Computed values

r2SCAN+rVV10 gives BaCa2(O2)3 (C2/c) a calculated smallest direct gap of 2.97 eV.
DFT-r2SCAN gives a (101)-oriented surface of NiTm2BaO5 (#127) (spin polarisation off) a surface energy of 1.41 J m-2.
DFT-r2SCAN gives PtNa2H6 (#225) a mass density of 4.28 g/cc, an energy above the lowest-energy combination of other phases of -87 meV atom⁻¹ and a cohesive energy of the solid of 2.86 eV atom⁻¹.
PET-MAD, harmonic (on a structure that the potential relaxed and DFT didn't) gives Li4OI2 (#139) a frequency of the softest zone-centre optic mode with a machine-learning interatomic potential (negative when imaginary) of 63 cm-1, a highest Γ-point phonon frequency without LO-TO splitting (machine-learning potential) of 575 cm-1, a lowest vibrational wavenumber among modes that double the unit cell (machine-learned force field, negative when imaginary) of 27 cm-1, a frequency of the most unstable phonon mode with a machine-learned interatomic potential (negative, or 0 if all modes are stable) of 0 cm-1, a MLIP maximum phonon frequency of 643 cm-1 and a MLIP-predicted mean phonon wavenumber of 243 cm-1.
DFT-r2SCAN predicts that m-ZrO2 with 1 Cl, 1 Nb and 1 O added and 1 Zr removed (configuration 759681) has an energy relative to the starting structure of -0.05 eV.
VASP (PBEsol with hybrid band edges) predicts that GaAs doped to 10^20.55 cm⁻³ with beryllium, grown at 1000 °C in 10^−1 bar of hydrogen with the anion chemical potential a fraction 0.75 of the way from the anion-poor to the anion-rich limit, and subsequently annealed at 550 °C has a log10 of the free hole concentration p in cm⁻³ of 20.34, an acceptor ionization energy of 0.0202 eV and a chemical-potential supersaturation of 0.0154 eV.
Our DFT code (rVV10) predicts that Be ZIF with CH3 at position 2 and H at 4 and 5 has an elastic stiffness under uniform volumetric strain of 15.0 GPa, a refraction index of 1.427 and a DC dielectric constant of 2.24.
r2SCAN+rVV10 predicts that Cs4IBr3 (#123) has a mass density of 4.58 g/cc, an energy above the lowest-energy combination of other phases of 9 meV atom⁻¹ and a cohesive energy of the solid of 3.11 eV atom⁻¹.
DFT-r2SCAN gives a (110)-oriented surface of Ni2MgLa2 (#127) (spin polarisation off) a workfunction of 3.01 eV.
r2SCAN+rVV10 predicts that the (0001) surface of Ba5Al4Si4H6 (R3m) has a surface energy of 0.38 J m-2.
DFT-r2SCAN gives PrThAl4 (P6/mmm) (remark: 4f moments left out) a net magnetization of 0.00 μ_B/atom.
DFT-PBE gives the H-Si-O-Si(O)(O)-OH dimer structure at an applied strain of +2% a steric and strain contribution to the energy of 0.00 eV per dimer and an ionisation energy of 4.74 eV.
DFT-r2SCAN predicts that Ga2Pt3Si4 (#164) has an average volume per atom of 16.3 Å^3/atom.
DFT-r2SCAN gives a (111)-oriented surface of RuMgLiGe (#216) a surface energy of 0.82 J m-2.
r2SCAN+U predicts that Mn2NaO4 (#10) has an average volume per atom of 12.2 Å^3/atom.
DFT-r2SCAN predicts that Pd2Ni2MgSc4 (#139) has a net magnetization of 0.00 μ_B/atom.
DFT-r2SCAN predicts that BaTiRh (P4/nmm) has an average volume per atom of 30.2 Å^3/atom.
DFT-r2SCAN gives InScRb2O4 (#10) a net magnetization of 0.00 μ_B/atom.
DFT-r2SCAN predicts that TaIrBa2O6 (#225) has an average volume per atom of 13.4 Å^3/atom.
r2SCAN+rVV10 predicts that a (10-13)-oriented surface of AuLaSb (#194) has a surface energy of 1.00 J m-2.
DFT-PBE predicts that alpha-CdSO4 has a heat of formation of -1.34 eV atom⁻¹. When CdSO4 (Pmn21) is measured, the formation enthalpy is -933.5 kJ/mol, or -1.613 eV/atom (298 K).
r2SCAN+rVV10 gives TaTe2Cl2 (#2) a mass density of 6.29 g/cc and a cohesive energy of the solid of 4.06 eV atom⁻¹.
RPBE predicts that a (101)-oriented surface of PtYbSi (#62) has an Ead of N using RPBE of -0.75 eV.
band alignment in G0W0 (on r2SCAN's bands) predicts that a (001)-oriented surface of TlSbO2 (#82) has a G0W0 ionization potential of the most stable surface of 5.80 eV and a depth of the G0W0 quasiparticle conduction band edge below the vacuum level of 3.46 eV.